Simulation summary

When intermetallic AgAu5Zn2 (space group Immm) is calculated with r2SCAN, the absorption cross section per particle volume (C_abs/V) for a small sphere immersed in water, 400 to 700 nm is 26 μm²/μm³ and the absorption cross section per particle volume (C_abs/V) for a small sphere immersed in water, 700 to 1350 nm is 2.5 μm²/μm³. We ran r2SCAN on intermetallic Zr3PtAu2Al3 (space group P-62m) and found that its absorption cross section per particle volume (C_abs/V) for a small sphere immersed in water, 400 to 700 nm is 14 μm²/μm³ and its absorption cross section per particle volume (C_abs/V) for a small sphere immersed in water, 700 to 1350 nm is 4.9 μm²/μm³.